Calculated properties

Q: What does MACE-MPA-0 (machine-learned potential) give for CuGeIn$_{2}$O$_{6}$ (P$\bar{6}$m2)?
A: The cell volume per atom is 12.1 A^3/atom.

Q: What does GFN1-xTB (tight binding) give for monoclinic AlGaIn₂N₄ (Cm) (+2% [100] uniaxial strain)?
A: The cell volume per atom is 14.9 A^3/atom.

Task: estimate the MACE-MPA-0 (machine-learned potential) result for PbGeSi14 (P-42m).
Answer: cell volume per atom 21.7 A^3/atom

Q: What does rev-vdW-DF2 give for ordered W$_{0.25}$Mo$_{0.75}$Te$_{2}$ (Pmm2)?
A: The cell volume per atom is 25.4 A^3/atom.

Q: What does PET-MAD-S 1.6+D3(BJ) (machine-learned potential) give for trigonal Ga₄Te₂SeS (P3m1) (P3m1 ordering, 0% unlike pairs)?
A: The cell volume per atom is 26.5 A^3/atom.

Task: estimate the DFT (PBE) result for HfN$_{3}$NbZr (Imm2).
Answer: cell volume per atom 11.5 A^3/atom

Task: estimate the MACE-MPA-0 (machine-learned potential) result for HfO$_{8}$TiZr$_{2}$ (Amm2).
Answer: cell volume per atom 11.3 A^3/atom

Task: estimate the r2SCAN meta-GGA result for AuCu$_{3}$Sn$_{4}$ (C2) (ε$_{biax}$ = -0.5% in the (001) plane).
Answer: cell volume per atom 19.6 A^3/atom

Task: estimate the PBE+D3(BJ) result for Cl$_{4}$CuZn (P$\bar{4}$m2).
Answer: cell volume per atom 23.3 A^3/atom

Q: What does PET-MAD-S 1.6 (machine-learned potential) give for ClI$_{5}$Rb$_{2}$Sn (I4mm) (under an applied pressure of 2 GPa)?
A: The cell volume per atom is 37.0 A^3/atom.

Q: What does r2SCAN meta-GGA give for Pd$_{4}$Y$_{3}$ (R$\bar{3}$)?
A: The cell volume per atom is 20.6 A^3/atom.

Q: What does MACE-MPA-0 (machine-learned potential) give for Co$_{5}$IrTi$_{2}$ (Amm2)?
A: The cell volume per atom is 12.3 A^3/atom.